silicon-I by DFT (PBEsol) → ωTO(Γ) 509 1/cm, long-wavelength LO phonon frequency ωLO 509 1/cm [expt.: zone-centre TO phonon = 520 cm⁻¹ (diamond, degenerate with LO, Raman), zone-centre LO phonon = 520 cm⁻¹ (Raman scattering)]
rock-salt PbTe (space group Fm-3m) by r2SCAN0 (remark: negative for an imaginary frequency, so the structure is unstable in this method) → ωTO(Γ) -28.0 1/cm [expt.: zone-centre TO phonon = 32 cm⁻¹]
zero-dimensional perovskite tetracesium lead hexabromide by BLYP (remark: the highest polar mode's) → ωTO(Γ) 89.8 1/cm
alpha-copper gallium oxide by revPBE (remark: the highest polar mode's) → ωTO(Γ) 567 1/cm
cubic mercury telluride (space group F-43m) by SCAN → ωTO(Γ) 89.3 1/cm [expt.: zone-centre TO phonon = 14.63 meV (zinc blende, 290 K, neutron scattering)]
potassium hexafluoroyttrate (space group P21/c) by B3LYP (remark: the highest polar mode's) → ωTO(Γ) 403 1/cm
orthorhombic bismuth(III) sulfide by revPBE+D3 (remark: the highest polar mode's) → ωTO(Γ) 298 1/cm
zinc-blende ZnSe (space group F-43m) by PET-OMat, harmonic, on a structure that the potential relaxed and DFT didn't → ωTO(Γ) 195 1/cm [expt.: zone-centre TO phonon = 215 cm⁻¹ (infrared absorption maximum)]
CsCl-type thallium(I) chloride by r2SCAN+D3 (remark: D3 may have made this false) → ωTO(Γ) 54.9 1/cm [expt.: zone-centre TO phonon = 63.7 cm⁻¹ (CsCl type)]
anatase TiO2 (space group I41/amd) by DFT (r2SCAN) (remark: the highest polar mode's) → ωTO(Γ) 422 1/cm
rock-salt BaO (space group Fm-3m) by r2SCAN+rVV10 → ωTO(Γ) 113 1/cm [expt.: zone-centre TO phonon = 146 cm⁻¹]
trigonal lithium hexafluorozirconate by DFT-LDA (remark: the highest polar mode's) → ωTO(Γ) 507 1/cm
rock-salt lithium chloride (space group Fm-3m) by BLYP → ωTO(Γ) 116 1/cm [expt.: zone-centre TO phonon = 191 cm⁻¹ (table mostly at 300 K)]
wittichenite BiCu3S3 by r2SCAN+D3 (remark: the highest polar mode's) → ωTO(Γ) 358 1/cm
rock-salt silver(I) fluoride by OFR2 → ωTO(Γ) 193 1/cm [expt.: zone-centre TO phonon = 5.1 THz (NaCl structure)]
rock-salt LiBr (space group Fm-3m) by DFT (r2SCAN) → ωTO(Γ) 158 1/cm [expt.: zone-centre TO phonon = 170.9 cm⁻¹ (300 K)]
zinc-blende aluminum phosphide (space group F-43m) by PBE0 → ωTO(Γ) 444 1/cm [expt.: zone-centre TO phonon = 439 cm⁻¹ (sphalerite, 298 K)]
cubic cadmium telluride by revTPSS → ωTO(Γ) 132 1/cm [expt.: zone-centre TO phonon = 141 cm⁻¹ (zincblende)]
zircon-type lutetium orthovanadate by r2SCAN+rVV10 (remark: the highest polar mode's) → ωTO(Γ) 835 1/cm
ferroelectric sodium nitrite by DFT (PBE) (remark: the highest polar mode's) → ωTO(Γ) 1314 1/cm
CsCl-type thallium(I) bromide (space group Pm-3m) by vdW-DF2 → ωTO(Γ) 31.1 1/cm [expt.: zone-centre TO phonon = 43 cm⁻¹ (table mostly at 300 K)]
HT-LCO by DFT (PBEsol) (remark: the highest polar mode's) → ωTO(Γ) 539 1/cm
yttrium aluminum garnet (YAG) by r2SCAN+D4 (remark: the highest polar mode's) → ωTO(Γ) 797 1/cm
double perovskite barium magnesium tungstate (space group Fm-3m) by RPBE (remark: the highest polar mode's) → ωTO(Γ) 549 1/cm
NaCl-type sodium iodide by r2SCAN0 → ωTO(Γ) 115 1/cm [expt.: zone-centre TO phonon = 117 cm⁻¹ (infrared reflectivity oscillator fit)]
pyrochlore lanthanum hafnate (space group Fd-3m) by DFT (PBEsol) (remark: the highest polar mode's) → ωTO(Γ) 491 1/cm
PtSe2 (space group P-3m1) by r2SCANh (remark: the highest polar mode's) → ωTO(Γ) 237 1/cm
C (space group Fd-3m) by PBE+D3 → ωTO(Γ) 1306 1/cm, long-wavelength LO phonon frequency ωLO 1306 1/cm [expt.: zone-centre TO phonon = 1333 cm⁻¹ (diamond, single crystal, Raman spectroscopy), zone-centre LO phonon = 39.9 THz (diamond, 300 K, TO and LO degenerate at zone centre, Raman spectroscopy)]
wurtzite zinc oxide (space group P63mc) by HSE06+D3 (remark: the highest polar mode's) → ωTO(Γ) 415 1/cm [expt.: zone-centre TO phonon = 407 cm⁻¹ (wurtzite, Raman scattering)]
LiH (space group Fm-3m) by revPBE → ωTO(Γ) 554 1/cm [expt.: zone-centre TO phonon = 584 cm⁻¹ (table mostly at 300 K)]
zinc-blende manganese(II) sulfide by BEEF-vdW → ωTO(Γ) 266 1/cm
zinc-blende indium phosphide (space group F-43m) by HSE06+D3 → ωTO(Γ) 315 1/cm [expt.: zone-centre TO phonon = 9.11 THz (cubic)]